DFT results

PBEsol predicts that Gd2Mg3Ni2 in Cmmm has a ρ(300 K) of 27.0 μΩ·cm.
r2SCAN gives Sr2AgAl3 in Cm a ρ(300 K) of 49.0 μΩ·cm.
r2SCAN gives Sc2Rh5ZnB2 in P4/mbm a ρ(300 K) of 36.0 μΩ·cm.
r2SCAN gives Mg2PdIn in P4/mmm a ρ(300 K) of 6.2 μΩ·cm.
r2SCAN gives HfZrC2 in P4/mmm a ρ(300 K) of 16.0 μΩ·cm.
r2SCAN gives L21 ScNi2Al a ρ(300 K) of 13.0 μΩ·cm.
PBEsol gives half-Heusler MnAuSn a ρ(300 K) of 11.0 μΩ·cm.
r2SCAN gives Sr3Ca2Al9 in R-3m a ρ(300 K) of 36.0 μΩ·cm.
PBEsol+SOC predicts that BaPdPtSb2 in I4/mmm has a ρ(300 K) of 53.0 μΩ·cm.
r2SCAN predicts that CsCl-type LiAg in Pm-3m has a ρ(300 K) of 7.7 μΩ·cm.
r2SCAN predicts that C40 niobium disilicide in P6422 has a ρ(300 K) of 31.0 μΩ·cm. When it is measured, the resistivity is 50 μΩ cm.
r2SCAN predicts that YRhGe in Pnma has a ρ(300 K) of 50.0 μΩ·cm.
PBEsol+SOC gives WN in Cm a ρ(300 K) of 28.0 μΩ·cm.
PBEsol+SOC gives platinum monosilicide in I4/mcm a ρ(300 K) of 24.0 μΩ·cm. In the lab, PtSi (phase not stated) shows a resistivity of 28 μΩ cm (single crystal, high-purity bulk).
r2SCAN predicts that Zr6PtSb2 in P-62m has a ρ(300 K) of 48.0 μΩ·cm.
r2SCAN predicts that ScNi4Sn in F-43m has a ρ(300 K) of 53.0 μΩ·cm.
r2SCAN gives MnP-type nickel monosilicide in Pnma a ρ(300 K) of 9.3 μΩ·cm. In experiments on it, the resistivity is 20.2 μΩ cm (293 K).
r2SCAN predicts that Y3Ru2Ge3 in Cmcm has a ρ(300 K) of 78.0 μΩ·cm.
r2SCAN predicts that HoPtAs in P63/mmc has a ρ(300 K) of 45.0 μΩ·cm.
PBEsol+SOC gives LaIrIn5 in P4/mmm a ρ(300 K) of 16.0 μΩ·cm.
r2SCAN predicts that La7Ni3 in P63mc has a ρ(300 K) of 380.0 μΩ·cm.
r2SCAN predicts that B2 RhBe has a ρ(300 K) of 6.0 μΩ·cm.
r2SCAN gives YMgIn in P-62m a ρ(300 K) of 36.0 μΩ·cm.
r2SCAN gives VGaAl2 in I4/mmm a ρ(300 K) of 20.0 μΩ·cm.
r2SCAN gives Sc2CoAl4Si2 in I4/mmm a ρ(300 K) of 20.0 μΩ·cm.
PBEsol+SOC predicts that Sc5Sb4Te in I4/m has a ρ(300 K) of 19.0 μΩ·cm.
r2SCAN predicts that C15 LuAl2 has a ρ(300 K) of 21.0 μΩ·cm.
r2SCAN gives AgSe2 in Pnnm a ρ(300 K) of 35.0 μΩ·cm.
r2SCAN predicts that rhombohedral Ni3Se2 in R32 has a ρ(300 K) of 17.0 μΩ·cm.
r2SCAN predicts that BaCuIn3 in I4mm has a ρ(300 K) of 15.0 μΩ·cm.
r2SCAN gives CaAu2Si2 in I4/mmm a ρ(300 K) of 13.0 μΩ·cm.
r2SCAN predicts that Sc4AgGa3 in P4/mmm has a ρ(300 K) of 49.0 μΩ·cm.